With PET-OMAD-S (machine-learned potential), we obtain for AlAsGaN (#8) (Cm atomic arrangement with 56% mixed pairs) a volume of 16.2 Å³/atom.
With DFT (LDA), we obtain for CuGe₃Te₄ (#65) a volume of 23.6 Å³/atom.
Calculations on a sheet of VHfS2Se2 (+0.5% biaxial strain in its plane) with DFT-PBE (remark: doubtful) yield a longest distance from V to its first shell of neighbours of 2.570 Å.
With DFT-r2SCAN, we obtain for CrMoO₆ (#38) (ε_biax = +1.5% in the (001) plane, all other strains zero) a mean electron mass of 0.93 m_e.